{"formula": "ZrRu3N4", "sg": "Cmmm", "case": "at 12 GPa", "xc": "GGA-PBEsol", "electronic density of states near the Fermi level (within about 0.2 eV) [states/eV per atom]": 0.872}
{"formula": "Zr5Mo2", "sg": "I4/mmm", "case": "keeping the Nb5Mo2 lattice", "xc": "HSE03", "electronic density of states near the Fermi level (within about 0.2 eV) [states/eV per atom]": 1.171}
{"formula": "VSe", "sg": "P63/mmc", "xc": "TM", "remark": "not the ground state", "electronic density of states near the Fermi level (within about 0.2 eV) [states/eV per atom]": 0.472, "average Fermi velocity [10⁵ m/s]": 2.920, "near-EF spin polarization [%]": 19.49, "highest spin moment of any atom [Bohr magnetons]": 2.424}
{"formula": "γ-TiCu", "sg": "P4/nmm", "case": "shear strain of +1.5% between the [001] and [100] directions", "xc": "PBEsol+D3(BJ)-ATM", "electronic density of states near the Fermi level (within about 0.2 eV) [states/eV per atom]": 0.580, "average Fermi velocity [10⁵ m/s]": 4.033, "total energy per atom referenced to zero strain [meV per atom]": 1.015, "tangential stress [GPa]": 1.617}
{"formula": "V2OF5", "sg": "C2", "xc": "r²SCAN", "remark": "doubtful: the run may have ended in a false, metastable or unconverged electronic or spin state", "electronic density of states near the Fermi level (within about 0.2 eV) [states/eV per atom]": 0.429}
{"formula": "ErIrSi3", "sg": "I4mm", "case": "+0.8% axial strain in the [001] direction", "xc": "r²SCAN", "electronic density of states near the Fermi level (within about 0.2 eV) [states/eV per atom]": 1.101, "near-EF spin polarization [%]": -79.48, "highest spin moment of any atom [Bohr magnetons]": 2.564, "total energy per atom referenced to zero strain [meV per atom]": 0.602, "uniaxial tensile stress (negative in compression) [GPa]": 1.446}
{"formula": "Pb2MgZnSe4", "sg": "Pmmm", "case": "keeping the Pb2CdZnSe4 lattice", "xc": "WC", "electronic density of states near the Fermi level (within about 0.2 eV) [states/eV per atom]": 0.164}
{"formula": "Ca5Pb4Al", "sg": "P4/mmm", "case": "at 1 GPa", "xc": "GGA-PBEsol", "electronic density of states near the Fermi level (within about 0.2 eV) [states/eV per atom]": 0.384}
{"formula": "Ca2RhO4", "sg": "I4/mmm", "xc": "r2SCAN+SOC", "electronic density of states near the Fermi level (within about 0.2 eV) [states/eV per atom]": 0.288, "highest spin moment of any atom [Bohr magnetons]": 0.639, "max. abs. orbital moment on a single atom [Bohr magnetons]": 0.042}
{"formula": "Ni4Pt3", "sg": "Imm2", "case": "keeping the Rh4Pt3 lattice", "xc": "GGA-PBEsol", "electronic density of states near the Fermi level (within about 0.2 eV) [states/eV per atom]": 1.704, "near-EF spin polarization [%]": -70.42, "highest spin moment of any atom [Bohr magnetons]": 0.795}
{"formula": "Ta3Ti3Ir2", "sg": "R32", "xc": "r²SCAN", "electronic density of states near the Fermi level (within about 0.2 eV) [states/eV per atom]": 0.683}
{"formula": "Ta2Pt2SiGe", "sg": "Pm", "xc": "AM05", "electronic density of states near the Fermi level (within about 0.2 eV) [states/eV per atom]": 0.361}
{"formula": "CuBi", "sg": "Pmma", "case": "ε_biax = +2% in the (001) plane", "xc": "vdW-DF3-opt2", "remark": "doubtful", "electronic density of states near the Fermi level (within about 0.2 eV) [states/eV per atom]": 0.357}
{"formula": "BaYPd4", "sg": "F-43m", "xc": "r2SCAN-L", "electronic density of states near the Fermi level (within about 0.2 eV) [states/eV per atom]": 0.620}
{"formula": "Mo5Ru3Ni2", "sg": "Cm", "case": "at 10 GPa", "xc": "vdW-DF2", "electronic density of states near the Fermi level (within about 0.2 eV) [states/eV per atom]": 0.921}
{"formula": "β-MoGe2", "sg": "I4/mmm", "case": "-0.8% uniaxial strain along [110]", "xc": "LDA (VWN)", "electronic density of states near the Fermi level (within about 0.2 eV) [states/eV per atom]": 0.255, "average Fermi velocity [10⁵ m/s]": 3.899}
{"formula": "Lu2Mo2C3", "sg": "C2/m", "case": "ε_biax = +1.5% in the (001) plane", "xc": "SCAN", "electronic density of states near the Fermi level (within about 0.2 eV) [states/eV per atom]": 0.304}
{"formula": "ScAsSb", "sg": "P4/nmm", "xc": "r²SCAN", "remark": "doubtful", "electronic density of states near the Fermi level (within about 0.2 eV) [states/eV per atom]": 0.625}
{"formula": "ScPtCoCu", "sg": "Pmmm", "xc": "PBEsol+SOC", "electronic density of states near the Fermi level (within about 0.2 eV) [states/eV per atom]": 0.908, "highest spin moment of any atom [Bohr magnetons]": 0.708, "max. abs. orbital moment on a single atom [Bohr magnetons]": 0.042}
{"formula": "Mn3Al5", "sg": "P4/mmm", "xc": "LDA", "electronic density of states near the Fermi level (within about 0.2 eV) [states/eV per atom]": 0.831, "near-EF spin polarization [%]": -73.58, "highest spin moment of any atom [Bohr magnetons]": 1.263}
{"formula": "Ir3Zn4", "sg": "R-3m", "xc": "PBEsol+SOC", "electronic density of states near the Fermi level (within about 0.2 eV) [states/eV per atom]": 0.734}
{"formula": "Zr6FeGaSn", "sg": "P-6", "xc": "LAK", "electronic density of states near the Fermi level (within about 0.2 eV) [states/eV per atom]": 1.020}
{"formula": "Ir3Si2", "sg": "P-3m1", "case": "ε_biax = +1% in the (0001) plane", "xc": "HSE12s", "electronic density of states near the Fermi level (within about 0.2 eV) [states/eV per atom]": 0.172}
{"formula": "CaIn", "sg": "Pm-3m", "xc": "HSE12s+SOC", "electronic density of states near the Fermi level (within about 0.2 eV) [states/eV per atom]": 0.382, "average Fermi velocity [10⁵ m/s]": 10.87, "isotropic shear modulus μ (Hill approximation) [GPa]": 23.02, "Young's modulus E in the Hill approximation [GPa]": 56.55, "second-order elastic constant C11 [GPa]": 49.03, "second-order elastic constant C12 [GPa]": 27.55}
{"formula": "CaZnSi", "sg": "P63/mmc", "case": "ε_biax = -2.25% in the (0001) plane", "xc": "LDA", "electronic density of states near the Fermi level (within about 0.2 eV) [states/eV per atom]": 0.317}
{"formula": "TaSn2S6", "sg": "R-3", "xc": "MS1", "electronic density of states near the Fermi level (within about 0.2 eV) [states/eV per atom]": 0.229}
{"formula": "HfFePtSi2", "sg": "I-4m2", "case": "keeping the HfFeNiSi2 lattice", "xc": "WC", "electronic density of states near the Fermi level (within about 0.2 eV) [states/eV per atom]": 0.406}
{"formula": "YRuPO", "sg": "P4/nmm", "xc": "LDA+SOC", "electronic density of states near the Fermi level (within about 0.2 eV) [states/eV per atom]": 0.309}
{"formula": "TaIr3Al2", "sg": "P4/mmm", "xc": "SG4", "electronic density of states near the Fermi level (within about 0.2 eV) [states/eV per atom]": 0.269, "isotropic shear modulus μ (Hill approximation) [GPa]": 145.2, "Young's modulus E in the Hill approximation [GPa]": 369.7, "second-order elastic constant C11 [GPa]": 476.4, "second-order elastic constant C12 [GPa]": 148.7, "second-order elastic constant C13 [GPa]": 192.6}
{"formula": "B2 PdIn", "case": "(111) plane strained biaxially by +3%, remaining dimensions unchanged", "xc": "vdW-DF-cx", "electronic density of states near the Fermi level (within about 0.2 eV) [states/eV per atom]": 0.389, "average Fermi velocity [10⁵ m/s]": 9.186, "total energy per atom referenced to zero strain [meV per atom]": 24.13, "mean in-plane normal stress in the tension-positive convention [GPa]": 6.764}
{"formula": "Bi3Se4", "sg": "R-3m", "case": "+1% uniaxial strain along [0001]", "xc": "TM", "electronic density of states near the Fermi level (within about 0.2 eV) [states/eV per atom]": 0.376}
{"formula": "CrNi2AuN", "sg": "P4/mmm", "xc": "LDA", "remark": "not the ground state", "electronic density of states near the Fermi level (within about 0.2 eV) [states/eV per atom]": 0.736, "near-EF spin polarization [%]": 3.19, "highest spin moment of any atom [Bohr magnetons]": 1.717}